According to DFT (PBEsol), a BeGeTe4Tl2(001) slab in I-42m, tetragonal (9.8 Å thick film) has a γ_surf of 0.57 J m⁻².

At the DFT (PBEsol) level, an Al4GePt(101) slab in P4/mmm, tetragonal (6.9 Å thick film) shows a γ_surf of 0.99 J m⁻².

According to DFT (PBEsol), a Ga3NbTi4(100) slab in I4/mmm, tetragonal (4.4 Å thick film) has a γ_surf of 1.87 J m⁻².

According to DFT (PBEsol), a FSeZn(100) slab in C2, monoclinic (17.0 Å thick film) has a γ_surf of 0.37 J m⁻².

At the DFT (PBEsol) level, a Br4Fr5I(100) slab in Immm, orthorhombic (10.5 Å thick film) shows a γ_surf of 0.16 J m⁻².

According to hybrid DFT (HSE06), a Cd2S5Zn3(100) slab in C2, monoclinic (17.6 Å thick film) has a γ_surf of 0.86 J m⁻².

According to r²SCAN+SOC, a Pb2Pt(100) slab in I4/mcm, tetragonal (7.0 Å thick film) has a γ_surf of 0.22 J m⁻².

At the hybrid DFT (HSE06) level, the (100) surface of BaPtIn3 in P4/nmm (7.2 Å film) (remark: doubtful: it includes the strain energy of another functional's geometry) shows a γ_surf of 0.72 J m⁻².

According to PBEsol+D3(BJ), the (100) surface of SrCaAg in I4mm (9.5 Å film) (remark: doubtful: it includes the strain energy of another functional's geometry) has a γ_surf of 0.87 J m⁻².

At the DFT (r2SCAN) level, a Fe11Si(010) slab in Cmmm, orthorhombic (11.8 Å thick film) shows a γ_surf of 2.68 J m⁻².

At the SevenNet-l3i5 (machine-learned potential) level, a Br2Cl4K2S(101) slab in I4/m, tetragonal (11.3 Å thick film) shows a γ_surf of 0.02 J m⁻².

According to r²SCAN+D3(BJ)-ATM, a PPd2(111) slab in Fm-3m, cubic (16.3 Å thick film) has a γ_surf of 1.03 J m⁻².